We ran r2SCAN on Sn4AuCo (space group P4/mmm, No. 123) and found that its number of 5p electrons per tin atom in filled states is 2.6 and its Sn 5p-band center vs. EF (occupied states) is -3.87 eV.
When C17H9Cl2NO3Pb (space group P-1) is calculated with r²SCAN+rVV10, the ratio of bulk modulus to shear modulus is 2.86, the speed of sound (longitudinal) is 2.91 km/s, the shear wave velocity is 1.42 km/s, the average sound velocity is 1.60 km/s, the Debye temperature is 212 K and the glass limit of κ_lat is 0.64 W/(m K).